According to r2SCAN meta-GGA, HfGeO4 [No. 14] has a mean distance between the hafnium site and the 6 closest atoms of 2.067 Å.